We ran r²SCAN+rVV10 on pseudomorphic Al on Os(0001) (remark: this method missed its lab check on wetting) and found that its energy per atom to add monolayer 1 from the unstrained bulk metal (negative if it wets) is -1.05 eV, its energy per atom to add monolayer 2 from the unstrained bulk metal is -0.25 eV, its energy per atom to add monolayer 3 from the unstrained bulk metal is 0.16 eV, its change in surface energy from the first monolayer, against the bulk metal is -2.60 J/m², its binding energy per atom of the first monolayer against free atoms (positive if bound) is 4.79 eV and its energy per atom to bury the first monolayer under the substrate's top layer is 0.37 eV.

When pseudomorphic Fe on Ru(0001) is calculated with RPBE (remark: the same calculation in r2SCAN+rVV10 missed its lab check on wetting), the energy per atom to add monolayer 1 from the unstrained bulk metal (negative if it wets) is 0.13 eV, the change in surface energy from the first monolayer, against the bulk metal is 0.31 J/m², the binding energy per atom of the first monolayer against free atoms (positive if bound) is 4.14 eV and the energy per atom to bury the first monolayer under the substrate's top layer is 0.12 eV.

When pseudomorphic copper on the bare (100) face of cubic-phase TaN is calculated with DFT (PBEsol) (remark: the same calculation in r2SCAN+rVV10 missed its lab check on wetting; depends on the slab's thickness, as the crystal is unstable; a layer relaxed to another structure in this method; a soft, vacancy-free slab, unlike the real crystal; the slab's layers can slide, which moves energies by 0.2 eV), the energy per atom to add monolayer 1 from the unstrained bulk metal (negative if it wets) is 0.90 eV, the change in surface energy from the first monolayer, against the bulk metal is 1.49 J/m² and the binding energy per atom of the first monolayer against free atoms (positive if bound) is 3.18 eV.

When pseudomorphic Fe on graphene is calculated with rev-vdW-DF2 (remark: the same calculation in r2SCAN+rVV10 missed its lab check on wetting), the energy per atom to add monolayer 1 from the unstrained bulk metal (negative if it wets) is 1.61 eV, the energy per atom to add monolayer 2 from the unstrained bulk metal is 0.09 eV, the energy per atom to add monolayer 3 from the unstrained bulk metal is 0.17 eV, the change in surface energy from the first monolayer, against the bulk metal is 4.91 J/m² and the binding energy per atom of the first monolayer against free atoms (positive if bound) is 3.42 eV.

We ran rev-vdW-DF2 on pseudomorphic Co on graphene (remark: the same calculation in r2SCAN+rVV10 missed its lab check on wetting) and found that its energy per atom to add monolayer 1 from the unstrained bulk metal (negative if it wets) is 1.56 eV, its energy per atom to add monolayer 2 from the unstrained bulk metal is -0.14 eV, its energy per atom to add monolayer 3 from the unstrained bulk metal is 0.05 eV, its change in surface energy from the first monolayer, against the bulk metal is 4.75 J/m² and its binding energy per atom of the first monolayer against free atoms (positive if bound) is 3.61 eV.

When Zn on V(100) in pseudomorphic registry is calculated with rev-vdW-DF2 (remark: the same calculation in r2SCAN+rVV10 missed its lab check on wetting), the energy per atom to add monolayer 1 from the unstrained bulk metal (negative if it wets) is -0.71 eV, the energy per atom to add monolayer 2 from the unstrained bulk metal is -0.07 eV, the energy per atom to add monolayer 3 from the unstrained bulk metal is 0.04 eV, the change in surface energy from the first monolayer, against the bulk metal is -1.28 J/m², the binding energy per atom of the first monolayer against free atoms (positive if bound) is 1.81 eV and the energy per atom to bury the first monolayer under the substrate's top layer is 1.30 eV.

We ran r²SCAN+rVV10 on Au on Rh(100) in pseudomorphic registry (remark: this method missed its lab check on wetting) and found that its energy per atom to add monolayer 1 from the unstrained bulk metal (negative if it wets) is -0.50 eV, its energy per atom to add monolayer 2 from the unstrained bulk metal is 0.04 eV, its energy per atom to add monolayer 3 from the unstrained bulk metal is 0.08 eV, its change in surface energy from the first monolayer, against the bulk metal is -1.12 J/m², its binding energy per atom of the first monolayer against free atoms (positive if bound) is 4.32 eV and its energy per atom to bury the first monolayer under the substrate's top layer is 1.00 eV.

When Co on Os(0001) in pseudomorphic registry is calculated with DFT (PBEsol) (remark: the same calculation in r2SCAN+rVV10 missed its lab check on wetting), the energy per atom to add monolayer 1 from the unstrained bulk metal (negative if it wets) is 0.03 eV, the energy per atom to add monolayer 2 from the unstrained bulk metal is 0.19 eV, the energy per atom to add monolayer 3 from the unstrained bulk metal is 0.30 eV, the change in surface energy from the first monolayer, against the bulk metal is 0.07 J/m², the binding energy per atom of the first monolayer against free atoms (positive if bound) is 5.79 eV and the energy per atom to bury the first monolayer under the substrate's top layer is 0.41 eV.

When pseudomorphic Fe on clean Ti-terminated TiN(111) is calculated with RPBE (remark: the same calculation in r2SCAN+rVV10 missed its lab check on wetting; the slab's magnetism may be an artefact), the energy per atom to add monolayer 1 from the unstrained bulk metal (negative if it wets) is 0.30 eV, the energy per atom to add monolayer 2 from the unstrained bulk metal is 0.16 eV, the energy per atom to add monolayer 3 from the unstrained bulk metal is 0.41 eV, the change in surface energy from the first monolayer, against the bulk metal is 0.63 J/m² and the binding energy per atom of the first monolayer against free atoms (positive if bound) is 3.97 eV.

When pseudomorphic V on the (111) surface of fcc Co is calculated with DFT (PBEsol) (remark: the same calculation in r2SCAN+rVV10 missed its lab check on wetting), the energy per atom to add monolayer 1 from the unstrained bulk metal (negative if it wets) is 0.37 eV, the energy per atom to add monolayer 2 from the unstrained bulk metal is 0.18 eV, the energy per atom to add monolayer 3 from the unstrained bulk metal is 0.29 eV and the change in surface energy from the first monolayer, against the bulk metal is 1.12 J/m².

We ran DFT (PBEsol) on pseudomorphic Pt on bare TaC(100) (remark: the same calculation in r2SCAN+rVV10 missed its lab check on wetting) and found that its energy per atom to add monolayer 1 from the unstrained bulk metal (negative if it wets) is 0.51 eV, its energy per atom to add monolayer 2 from the unstrained bulk metal is 0.13 eV, its energy per atom to add monolayer 3 from the unstrained bulk metal is 0.15 eV and its change in surface energy from the first monolayer, against the bulk metal is 0.82 J/m².

When Ta on Zr(0001) in pseudomorphic registry is calculated with DFT (PBEsol) (remark: the same calculation in r2SCAN+rVV10 missed its lab check on wetting; a layer relaxed to another structure in this method), the energy per atom to add monolayer 1 from the unstrained bulk metal (negative if it wets) is 1.01 eV, the energy per atom to add monolayer 2 from the unstrained bulk metal is 0.13 eV, the energy per atom to add monolayer 3 from the unstrained bulk metal is 0.31 eV, the change in surface energy from the first monolayer, against the bulk metal is 1.83 J/m², the binding energy per atom of the first monolayer against free atoms (positive if bound) is 7.93 eV and the energy per atom to bury the first monolayer under the substrate's top layer is -0.55 eV.

We ran r²SCAN+rVV10 on Co on Pt(111) in pseudomorphic registry (remark: this method missed its lab check on wetting; the slab's magnetism may be an artefact; the reference is hcp Co, though this method puts fcc lower) and found that its energy per atom to add monolayer 1 from the unstrained bulk metal (negative if it wets) is 0.25 eV, its energy per atom to add monolayer 2 from the unstrained bulk metal is 0.07 eV, its energy per atom to add monolayer 3 from the unstrained bulk metal is 0.23 eV and its change in surface energy from the first monolayer, against the bulk metal is 0.60 J/m².

We ran r²SCAN+rVV10 on Au on Ta(100) in pseudomorphic registry (remark: this method missed its lab check on wetting) and found that its energy per atom to add monolayer 1 from the unstrained bulk metal (negative if it wets) is -1.08 eV, its energy per atom to add monolayer 2 from the unstrained bulk metal is -0.26 eV, its energy per atom to add monolayer 3 from the unstrained bulk metal is 0.08 eV, its change in surface energy from the first monolayer, against the bulk metal is -1.60 J/m², its binding energy per atom of the first monolayer against free atoms (positive if bound) is 4.90 eV and its energy per atom to bury the first monolayer under the substrate's top layer is 1.87 eV.

We ran DFT (PBEsol) on pseudomorphic Al on monolayer WS2 (remark: the same calculation in r2SCAN+rVV10 missed its lab check on wetting) and found that its energy per atom to add monolayer 1 from the unstrained bulk metal (negative if it wets) is 1.08 eV, its energy per atom to add monolayer 2 from the unstrained bulk metal is 0.21 eV, its energy per atom to add monolayer 3 from the unstrained bulk metal is 0.06 eV, its change in surface energy from the first monolayer, against the bulk metal is 2.02 J/m² and its binding energy per atom of the first monolayer against free atoms (positive if bound) is 2.73 eV.

When Ru on Rh(100) in pseudomorphic registry is calculated with RPBE (remark: the same calculation in r2SCAN+rVV10 missed its lab check on wetting), the energy per atom to add monolayer 1 from the unstrained bulk metal (negative if it wets) is 0.47 eV, the energy per atom to add monolayer 2 from the unstrained bulk metal is -0.03 eV, the energy per atom to add monolayer 3 from the unstrained bulk metal is 0.16 eV, the change in surface energy from the first monolayer, against the bulk metal is 1.02 J/m², the binding energy per atom of the first monolayer against free atoms (positive if bound) is 5.50 eV and the energy per atom to bury the first monolayer under the substrate's top layer is -0.51 eV.

We ran r²SCAN+rVV10 on Ta on V(100) in pseudomorphic registry (remark: this method missed its lab check on wetting; the slab's magnetism may be an artefact) and found that its energy per atom to add monolayer 1 from the unstrained bulk metal (negative if it wets) is 0.08 eV, its energy per atom to add monolayer 2 from the unstrained bulk metal is 0.37 eV, its energy per atom to add monolayer 3 from the unstrained bulk metal is 0.25 eV, its change in surface energy from the first monolayer, against the bulk metal is 0.15 J/m², its binding energy per atom of the first monolayer against free atoms (positive if bound) is 8.22 eV and its energy per atom to bury the first monolayer under the substrate's top layer is 0.20 eV.

When Ir on Pd(111) in pseudomorphic registry is calculated with RPBE (remark: the same calculation in r2SCAN+rVV10 missed its lab check on wetting; the slab's magnetism may be an artefact), the energy per atom to add monolayer 1 from the unstrained bulk metal (negative if it wets) is 0.69 eV, the change in surface energy from the first monolayer, against the bulk metal is 1.60 J/m², the binding energy per atom of the first monolayer against free atoms (positive if bound) is 5.84 eV and the energy per atom to bury the first monolayer under the substrate's top layer is -0.39 eV.

When pseudomorphic V on clean ZrN(100) is calculated with r²SCAN+rVV10 (remark: this method missed its lab check on wetting), the energy per atom to add monolayer 1 from the unstrained bulk metal (negative if it wets) is 0.96 eV, the energy per atom to add monolayer 2 from the unstrained bulk metal is -0.38 eV, the energy per atom to add monolayer 3 from the unstrained bulk metal is 0.01 eV, the change in surface energy from the first monolayer, against the bulk metal is 1.47 J/m² and the binding energy per atom of the first monolayer against free atoms (positive if bound) is 3.95 eV.

When Os on Pt(100) in pseudomorphic registry is calculated with r²SCAN+rVV10 (remark: this method missed its lab check on wetting), the energy per atom to add monolayer 1 from the unstrained bulk metal (negative if it wets) is 1.30 eV, the change in surface energy from the first monolayer, against the bulk metal is 2.71 J/m², the binding energy per atom of the first monolayer against free atoms (positive if bound) is 7.26 eV and the energy per atom to bury the first monolayer under the substrate's top layer is -1.15 eV.

We ran rev-vdW-DF2 on Pt on Rh(110) in pseudomorphic registry (remark: the same calculation in r2SCAN+rVV10 missed its lab check on wetting) and found that its energy per atom to add monolayer 1 from the unstrained bulk metal (negative if it wets) is -0.33 eV, its energy per atom to add monolayer 2 from the unstrained bulk metal is -0.06 eV, its energy per atom to add monolayer 3 from the unstrained bulk metal is 0.06 eV, its change in surface energy from the first monolayer, against the bulk metal is -0.51 J/m² and its energy per atom to bury the first monolayer under the substrate's top layer is 0.23 eV.

When pseudomorphic Ti on Fe(100) is calculated with rev-vdW-DF2 (remark: the same calculation in r2SCAN+rVV10 missed its lab check on wetting), the energy per atom to add monolayer 1 from the unstrained bulk metal (negative if it wets) is -0.64 eV, the change in surface energy from the first monolayer, against the bulk metal is -1.30 J/m², the binding energy per atom of the first monolayer against free atoms (positive if bound) is 6.02 eV and the energy per atom to bury the first monolayer under the substrate's top layer is 0.21 eV.

When an epitaxial Au film lattice-matched in plane to single-layer MoS2 is calculated with r²SCAN+rVV10 (remark: this method missed its lab check on wetting), the energy per atom to add monolayer 1 from the unstrained bulk metal (negative if it wets) is 1.20 eV, the energy per atom to add monolayer 2 from the unstrained bulk metal is 0.11 eV, the energy per atom to add monolayer 3 from the unstrained bulk metal is -0.06 eV, the change in surface energy from the first monolayer, against the bulk metal is 2.20 J/m² and the binding energy per atom of the first monolayer against free atoms (positive if bound) is 2.62 eV.

We ran rev-vdW-DF2 on Fe on Mo(100) in pseudomorphic registry (remark: the same calculation in r2SCAN+rVV10 missed its lab check on wetting) and found that its energy per atom to add monolayer 1 from the unstrained bulk metal (negative if it wets) is -0.17 eV, its energy per atom to add monolayer 2 from the unstrained bulk metal is 0.08 eV, its energy per atom to add monolayer 3 from the unstrained bulk metal is 0.13 eV, its change in surface energy from the first monolayer, against the bulk metal is -0.27 J/m², its binding energy per atom of the first monolayer against free atoms (positive if bound) is 5.20 eV and its energy per atom to bury the first monolayer under the substrate's top layer is 0.49 eV.

We ran RPBE on W on V(100) in pseudomorphic registry (remark: the same calculation in r2SCAN+rVV10 missed its lab check on wetting; the slab's magnetism may be an artefact) and found that its energy per atom to add monolayer 1 from the unstrained bulk metal (negative if it wets) is 0.65 eV, its energy per atom to add monolayer 2 from the unstrained bulk metal is 0.26 eV, its energy per atom to add monolayer 3 from the unstrained bulk metal is 0.23 eV, its change in surface energy from the first monolayer, against the bulk metal is 1.14 J/m², its binding energy per atom of the first monolayer against free atoms (positive if bound) is 7.01 eV and its energy per atom to bury the first monolayer under the substrate's top layer is -0.53 eV.

When Pt on V(100) in pseudomorphic registry is calculated with DFT (PBEsol) (remark: the same calculation in r2SCAN+rVV10 missed its lab check on wetting), the energy per atom to add monolayer 1 from the unstrained bulk metal (negative if it wets) is -1.43 eV, the energy per atom to add monolayer 2 from the unstrained bulk metal is 0.32 eV, the energy per atom to add monolayer 3 from the unstrained bulk metal is 0.18 eV, the change in surface energy from the first monolayer, against the bulk metal is -2.61 J/m² and the energy per atom to bury the first monolayer under the substrate's top layer is 0.79 eV.

We ran r²SCAN+rVV10 on pseudomorphic Ti on clean W-terminated WC(0001) (remark: this method missed its lab check on wetting) and found that its energy per atom to add monolayer 1 from the unstrained bulk metal (negative if it wets) is -0.37 eV, its energy per atom to add monolayer 2 from the unstrained bulk metal is -0.05 eV, its energy per atom to add monolayer 3 from the unstrained bulk metal is 0.05 eV, its change in surface energy from the first monolayer, against the bulk metal is -0.81 J/m² and its binding energy per atom of the first monolayer against free atoms (positive if bound) is 5.24 eV.

We ran RPBE on pseudomorphic Ta on Ir(110) (remark: the same calculation in r2SCAN+rVV10 missed its lab check on wetting) and found that its energy per atom to add monolayer 1 from the unstrained bulk metal (negative if it wets) is -0.85 eV, its energy per atom to add monolayer 2 from the unstrained bulk metal is 0.39 eV, its energy per atom to add monolayer 3 from the unstrained bulk metal is 0.10 eV, its change in surface energy from the first monolayer, against the bulk metal is -1.27 J/m², its binding energy per atom of the first monolayer against free atoms (positive if bound) is 8.32 eV and its energy per atom to bury the first monolayer under the substrate's top layer is -0.75 eV.

We ran r²SCAN+rVV10 on Al on Rh(100) in pseudomorphic registry (remark: this method missed its lab check on wetting) and found that its energy per atom to add monolayer 1 from the unstrained bulk metal (negative if it wets) is -1.46 eV, its energy per atom to add monolayer 2 from the unstrained bulk metal is -0.15 eV, its energy per atom to add monolayer 3 from the unstrained bulk metal is 0.01 eV, its change in surface energy from the first monolayer, against the bulk metal is -3.26 J/m², its binding energy per atom of the first monolayer against free atoms (positive if bound) is 5.20 eV and its energy per atom to bury the first monolayer under the substrate's top layer is -0.46 eV.

When pseudomorphic Nb on V(100) is calculated with rev-vdW-DF2 (remark: the same calculation in r2SCAN+rVV10 missed its lab check on wetting), the energy per atom to add monolayer 1 from the unstrained bulk metal (negative if it wets) is -0.09 eV, the energy per atom to add monolayer 2 from the unstrained bulk metal is 0.43 eV, the energy per atom to add monolayer 3 from the unstrained bulk metal is 0.18 eV and the change in surface energy from the first monolayer, against the bulk metal is -0.16 J/m².

We ran rev-vdW-DF2 on Mo on Al(100) in pseudomorphic registry (remark: the same calculation in r2SCAN+rVV10 missed its lab check on wetting) and found that its energy per atom to add monolayer 1 from the unstrained bulk metal (negative if it wets) is 1.19 eV, its change in surface energy from the first monolayer, against the bulk metal is 2.34 J/m², its binding energy per atom of the first monolayer against free atoms (positive if bound) is 5.56 eV and its energy per atom to bury the first monolayer under the substrate's top layer is -1.01 eV.

When pseudomorphic Re on bare cubic TaN(100) is calculated with DFT (PBEsol) (remark: the same calculation in r2SCAN+rVV10 missed its lab check on wetting; depends on the slab's thickness, as the crystal is unstable; a layer relaxed to another structure in this method; a soft, vacancy-free slab, unlike the real crystal; the slab's layers can slide, which moves energies by 0.2 eV), the energy per atom to add monolayer 1 from the unstrained bulk metal (negative if it wets) is 1.95 eV, the change in surface energy from the first monolayer, against the bulk metal is 3.24 J/m² and the binding energy per atom of the first monolayer against free atoms (positive if bound) is 6.84 eV.